DFT results

We ran r2SCAN+U on Ni₄MnO₅ (R-3m, rhombohedral) and found that its calculated minimum direct band gap is 2.88 eV.

We ran r2SCAN meta-GGA on NaAlTiO₄ (P-6, hexagonal) and found that its magnetization M is 0.00 μB per atom.

When Ba2(O2)F2 (I41md) is calculated with r2SCAN meta-GGA, the magnetization M is 0.00 μB per atom.

We ran GW (G0W0@HSE06) on Cs₂MgSn (Cmcm, orthorhombic) (start: HSE06) and found that its calculated energy band gap is 0.97 eV.

We ran r2SCAN meta-GGA on HfNb₃BeB₃ (Pmm2, orthorhombic) and found that its average volume per atom is 12.2 A^3/atom.

We ran a learned potential, on a structure that the potential relaxed and DFT didn't on RbKTl₄S₃ (P1, triclinic) and found that its volume of the MLFF-optimized structure without DFT optimization is 30.51 A^3/atom, its ΔE_f with both energy and relaxation from an ML potential instead of DFT is -0.625 eV per atom and its ΔE_MLIP vs. competing phases (MLIP-relaxed, not DFT-relaxed) is 25 meV/atom.

We ran r2SCAN meta-GGA on Lu₂YPt₂ (P4₂/mnm, tetragonal) and found that its formation energy is -1.15 eV per atom.

We ran r2SCAN meta-GGA on RbFeW₂O₈ (P-3m1, trigonal) and found that its theoretical density is 5.01 g/cm³ and its cohesion energy is 5.86 eV per atom.